With DFT (r2SCAN), we obtain for Ru substituting for Al at the RuAl(110)/Ta-terminated WC-type TaN(0001) coincidence interface (most stable site, one antisite atom per 1.51 nm², matched at 6:10 surface cells, rotated by 24.7°, TaN strained by 1.6% and -0.5%) (remark: an idealized interface, with no sites tried inside the TaN) a nearest-neighbour Ru-Ru distance of the antisite atom of 2.60 Å, a smallest Ru-Ta interatomic spacing involving the antisite atom of 2.60 Å, a smallest Ru-Al interatomic spacing involving the antisite atom of 2.79 Å, a QTAIM charge of the Ru antisite atom of -0.51 e, a Hirshfeld-partitioned magnetic moment of the antisite Ru of 0.00 μ_B and an atomic volume of the Ru antisite from Voronoi tessellation of 14.7 Å3.